First-principles data

Formula  Symmetry  Method  Result
AgTiIO6  P312  r²SCAN+rVV10  K_0 89 GPa
CrGe2O6  P4_2/mnm  r²SCAN+U  volume per atom 9.4 Å3/atom